Calculated properties

the symmetric tilt grain boundary (118)[1-10] of C11b-type WSi2 was studied in PBEsol + Landauer transport (remark: the same calculation in r2SCAN missed its lab check on pure metals' clean boundaries; sensitive to the cell, as the crystal has few channels), where its RA product equals 9.64 fΩ m², its average reflection probability R equals 61.4 % and its conductance per area from the Landauer formula equals 0.06368 ×10¹⁵ S/m².
the asymmetric 48.6° grain boundary (2 -5 0)/(-14 -1 8) (Σ87) in fcc Cu was studied in PBEsol + Landauer transport (remark: the same calculation in r2SCAN missed its lab check), where its RA product equals 0.211 fΩ m², its mean electron reflection probability for incidence from the (2 -5 0) grain equals 19.2 %, its mean electron reflection probability for incidence from the (-14 -1 8) grain equals 19.9 % and its conductance per area from the Landauer formula equals 0.9288 ×10¹⁵ S/m².
a CsCl-type NiAl bicrystal misoriented by 35.4° with Al-for-Ni substitution at its asymmetric Σ27 (1 -4 1)/(-11 -4 5) boundary (lowest-energy of the configurations sampled, 1.92 antisite atoms nm⁻²) was studied in LAK + Landauer transport (remark: the same calculation in r2SCAN missed its lab check on pure metals' clean boundaries), where its RA product equals 0.714 fΩ m², its mean electron reflection probability for incidence from the (1 -4 1) grain equals 41.3 %, its mean electron reflection probability for incidence from the (-11 -4 5) grain equals 42.8 % and its conductance per area from the Landauer formula equals 0.5884 ×10¹⁵ S/m².
the Σ53 (6-41)[11-2] symmetric tilt grain boundary in fcc Al was studied in PBEsol + Landauer transport (remark: the same calculation in r2SCAN missed its lab check), where its RA product equals 0.331 fΩ m², its average reflection probability R equals 32.8 % and its conductance per area from the Landauer formula equals 0.9905 ×10¹⁵ S/m².
the bcc Mo(110)/O (45.2 at./nm²)/fcc Cu(111) stack (bottom-up sequence, lattice matching 11:14 (surface cells), largest strain 1.7%, in-plane rotation of close-packed rows 4° per successive crystal) was studied in r²SCAN + Landauer transport (remark: this method missed its lab check on sharp joins of pure metals; an idealized interface; a lower structure may exist), where its RA product equals 26.1 fΩ m², its electron reflection coefficient R (mean), bottom Mo side incidence equals 96.8 %, its average electron reflection coefficient, incident from the top Cu equals 96.7 % and its conductance per area from the Landauer formula equals 0.03702 ×10¹⁵ S/m².
the (10-11) twin boundary in WC-type WC was studied in PBEsol + Landauer transport (remark: the same calculation in r2SCAN missed its lab check on pure metals' clean boundaries), where its RA product equals 3.44 fΩ m², its average reflection probability R equals 51.1 % and its conductance per area from the Landauer formula equals 0.1485 ×10¹⁵ S/m².
Within r²SCAN + Landauer transport, the Σ3(11 11 -4)/(1 1 16)[1-10] asymmetric tilt GB in bcc Mo (remark: this method missed its lab check; may not be converged) is found to have a RA product of 0.911 fΩ m², a mean electron reflection probability for incidence from the (11 11 -4) grain of 51.4 %, a mean electron reflection probability for incidence from the (1 1 16) grain of 53.5 % and a conductance per area from the Landauer formula of 0.5760 ×10¹⁵ S/m².
Within LAK + Landauer transport, the Σ15 (5-12)[11-2] symmetric tilt grain boundary in fcc Rh (remark: the same calculation in r2SCAN missed its lab check) is found to have a RA product of 0.325 fΩ m², an average reflection probability R of 43.6 % and a conductance per area from the Landauer formula of 1.343 ×10¹⁵ S/m².